Calculated properties

Crystal; System; Theory; Effective mass of electrons [m_0]
α-germanium(II) sulfide; uniaxial [001] strain of -2%; GLLB-SC; 0.27